Computed values

| crystal | theory | remark | result |
|---|---|---|---|
| single Mn adatom on 3% biaxially tensile-strained Cu(100) | r2SCAN+rVV10 | not checked against measurements | E_d (hopping, easiest direction) 0.474 eV; exchange diffusion barrier with a surface atom 0.661 eV |
| lone carbon adatom on monolayer MoTe₂ | HSE06//r2SCAN+rVV10 | the same calculation in r2SCAN+rVV10 missed its lab check on barriers; the adatom is metastable, as it's lower once it enters or rearranges the surface; it may sink or react before it hops; assumes that the spin changes freely along the path | E_d (hopping, easiest direction) 1.922 eV |
| a single In adatom on Ru(0001), with a full layer of H in fcc hollows | rev-vdW-DF2 | the same calculation in r2SCAN+rVV10 missed its lab check on barriers | E_d (hopping, easiest direction) 0.064 eV |
| isolated Al(ads) on biaxially strained Au(111) (ε = −3%, compressive) | RPBE | not checked against measurements | E_d (hopping, easiest direction) 0.063 eV; exchange diffusion barrier with a surface atom 0.126 eV |
| one Pt adatom on graphene stretched biaxially by 3% | r2SCAN+rVV10 | this method missed its lab check on barriers | E_d (hopping, easiest direction) 0.183 eV |
| a single Zr adatom on Rh(100) | r2SCAN+rVV10 | this method missed its lab check on barriers; the program warned about an electronic state | E_d (hopping, easiest direction) 0.774 eV |
| a single Fe adatom on Ir(111) | RPBE | the same calculation in r2SCAN+rVV10 missed its lab check on barriers | E_d (hopping, easiest direction) 0.236 eV |
| isolated Fe adatom on the clean (001) surface of tetragonal β-Mo₂N-type W₂N | r2SCAN+rVV10 | this method missed its lab check on barriers; the adatom is only metastable, as it can enter the surface; the adatom is metastable, as it's lower once it enters or rearranges the surface; the slab's magnetism may be an artefact; the surface is metastable, as it has a lower form | E_d (hopping, easiest direction) 1.049 eV |
| a single Pt adatom on Mo(110) under 1.5% of biaxial compression | r2SCAN+rVV10 | not checked against measurements | E_d (hopping, easiest direction) 0.594 eV |
| isolated Co(ads) on biaxially strained Ag(111) (ε = −1.5%, compressive) | RPBE | not checked against measurements | E_d (hopping, easiest direction) 0.044 eV |
| single Sb adatom on clean Si(100)-p(2×2) with buckled dimers | PBEsol | the same calculation in r2SCAN+rVV10 missed its lab check on barriers; the search for paths was incomplete; the adatom is metastable, as it's lower once it enters or rearranges the surface | E_d (hopping, easiest direction) 0.492 eV |
| a single Mo adatom on two layers of pseudomorphic Ru on Pt(111) | RPBE | not checked against measurements; the added element's arrangement is assumed | E_d (hopping, easiest direction) 0.584 eV |
| lone osmium adatom on monolayer WSe₂ | rev-vdW-DF2 | the same calculation in r2SCAN+rVV10 missed its lab check on barriers; the adatom is metastable, as it's lower once it enters or rearranges the surface; assumes that the spin changes freely along the path | E_d (hopping, easiest direction) 1.382 eV |
| a single Pb adatom on Ti(0001) | r2SCAN+rVV10 | this method missed its lab check on barriers | E_d (hopping, easiest direction) 0.072 eV |
| single Ni adatom on bare CoSi2(111), ending in a Si-Co-Si trilayer | RPBE | the same calculation in r2SCAN+rVV10 missed its lab check on barriers | E_d (hopping, easiest direction) 1.602 eV |
| isolated Au(ads) on biaxially strained W(110) (ε = −3%, compressive) | r2SCAN+rVV10 | not checked against measurements | E_d (hopping, easiest direction) 0.263 eV |